| crystal | symmetry | system | functional | remark | result |
|---|---|---|---|---|---|
| near-interface C dangling bond with three Si back-bonds at SiO₂ on both polar faces of 4H-SiC, in model 3 | - | 0.8 Å into the 4H-SiC from interface 2, the C face, (000-1), of 4H-SiC against SiO2, total charge 0, reaction: C• + H2 → C-H + H | r2SCAN + transition-state theory with a kT/h prefactor | one path at one site in one model; the same calculation in HSE06 missed its lab check | log₁₀ of the forward reaction rate (s⁻¹) including zero-point energy at 125 °C 6.4; log₁₀ of the forward reaction rate (s⁻¹) including zero-point energy at 400 °C 9.3; log10(k_rev/s⁻¹) with zero-point energy correction at 125 °C 7.8; log10(k_rev/s⁻¹) with zero-point energy correction at 400 °C 10.1 |
| amorphous 1:1:4 indium-gallium-zinc oxide | - | O atom (bonded to 1 In, 1 Ga and 1 Zn; 3.72 Å from the defect) at an O vacancy holding one H (charge -1; as H on metal; the missing O was bonded to 1 Ga and 2 Zn; nearest metals Zn at 1.6 Å, Zn at 1.7 Å, Zn at 2.1 Å, Zn at 2.2 Å and Zn at 3.3 Å) | HSE06 on r2SCAN geometries | such values missed their lab check; a learned potential made the glass; it may ionize in a larger cell; metals trap two of the electrons, and in HSE06 such forms are almost never as stable as charge +1; includes a lasting rearrangement of the glass | oxygen-17 quadrupolar coupling C_Q 5.15 MHz |
| gaseous W(OMe) | - | name: methoxotungsten | B2GP-PLYP-D3(BJ)//ωB97X-D3(BJ) | a ground state's spin is unsure | E(sextet) − E(quartet) 0.13 eV |
| breaking of the Hf-O bond in a cluster model of HfO₂, Hf(OH)₃-OHf(OH)₃, by aqueous H₂O₂ along a pathway that preserves the latter's O-O bond | - | with 3 extra explicit water molecules and 1 M etchant, route where the new group first attaches to the metal | ωB97M-V/SMD//B3LYP-D4 | this method missed its lab check; includes the metal's uptake of water; the metal may hold too few waters; forms with a further bridge, which can be much lower, were left out | ΔG(separated reactants → Int3, 25 °C) with the bond unbroken and a new metal-bound group other than H₂O -92.6 kJ mol⁻¹; ΔG(TS4) vs. separated reactants (2 H transfers, 25 °C) -38.0 kJ mol⁻¹; Gibbs energy of the fourth intermediate relative to the separated reactants (with the bond whole and a new group other than water on the metal, 25 °C) -46.6 kJ/mol; Gibbs energy at 25 °C of the fifth transition state, in which the hafnium–oxygen bond breaks, measured from the separate reactants -38.4 kJ mol⁻¹; Gibbs free energy change from the separated reactants to the product complex at 25 °C -51.3 kJ mol⁻¹ |
| amorphous SiO2 with 4.1 OH per nm² | - | reaction O-H* + Hf(MeCp)2Me(OMe) → O-Hf(MeCp)2Me* + MeOH (Hf(MeCp)2Me(OMe) = methoxo(methyl)bis(methylcyclopentadienyl)hafnium), 1.45 nm² cell, gas at 10 Pa | transition-state theory on ωB97M-V//r2SCAN+rVV10 | r2SCAN+rVV10 missed its lab check on sticking probabilities; one patch of a glass that a learned potential made; the reference surface relaxed to a lower form; the slab has a lower form | log10 of the rate constant from the adsorbed state in s⁻¹ at 250 °C 4.2 |
| (001)Ge/GeO₂ structure (model no. 2) | - | O atom (bonded to 2 Ge at 1.73 Å with an angle of 154°; 4.9 Å into the amorphous GeO2 from the interface) in a stack | hybrid DFT (HSE06) | one small model of the interface | ground-state IAO charge of O -0.85 e |
| chlorine substituting for oxygen in amorphous indium gallium zinc oxide (In:Ga:Zn = 5:1:3) | - | O site originally coordinated by Zn (1.99 Å) and two In (2.05, 2.09 Å), EF at the CBM, referenced to ½Cl₂ and ½O₂ | HISS | a learned potential made the glass; not checked against measurements; one site in one model | E_f (q = +1) 1.39 eV |
| atomic O adlayer on Si-terminated Mo₃Si(110) | - | simulation cell of 1.35 nm² in the surface plane | RPBE//rev-vdW-DF2 | not checked against measurements | ΔEf per adsorbate at 0.7 nm^-2 vs. O₂(g), mean -2.62 eV |
| GaN constrained to the flat-layered hexagonal structure and containing 18.8% Zn on a cation basis plus compensating V_N on 6.25% of the N sublattice | - | fully relaxed Ga₃₉Zn₉N₄₅ supercell, one special quasi-random structure | DFT (r2SCAN) | not checked against measurements | cell length a 3.355 angstrom; unit-cell parameter c 4.631 angstrom |
| 5-layer stack of BN in Ab Bc Ca Bc Cb stacking | - | site order: bottom to top, uppercase = anion | rev-vdW-DF2 with spin-orbit coupling | not checked against measurements | valence band maximum at the K point with respect to the top-surface vacuum level -5.901 eV; layer 1 contribution to the VBM (layers counted from the bottom) 100 %; layer 2 contribution to the VBM (layers counted from the bottom) 0.00 %; layer 3 contribution to the VBM (layers counted from the bottom) 0.00 %; layer 4 contribution to the VBM (layers counted from the bottom) 0.00 %; layer 5 contribution to the VBM (layers counted from the bottom) 0.00 % |
| hafnium(IV) silicate | I4₁/amd, No. 141 | V_Si defect, M_tot = 4 μ_B at q = +2, M_tot = 3 μ_B at q = +1, metastable state at q = +1 | DFT (r2SCAN) | the same atoms are lower as another defect; such energies were too low in their lab check | Eem^vert (e⁻ capture, initial q = +2) 4.75 eV; vertical valence-band-to-defect transition energy, initial charge +2 1.24 eV |
| gas-phase dissociation MnMe(CO)3⁺ → MnMe(CO)2⁺ + CO | - | - | ωB97M-V//ωB97X-D3(BJ) | not checked against measurements; far from the other functionals; a ground state's spin is unsure | energy of dissociation at 0 K 0.59 eV |